First-principles data

| Formula | Symmetry | Functional | Remark | net spin moment [μ_B/atom] |
|---|---|---|---|---|
| silver zinc hafnium fluoride (AgZn7Hf8F48) | P-1, no. 2 | PBE0 | the magnetic order is undecided | 0.0 |
| Zn16Nb7PN24 | Pm, no. 6 | r²SCANh | - | 0.0 |
| LaNi4Ge | Cmmm | DFT (r2SCAN) | - | 0.0 |
| NdGaTe2 | Pmc21 | r²SCAN+rVV10 | 4f moments left out | 0.0 |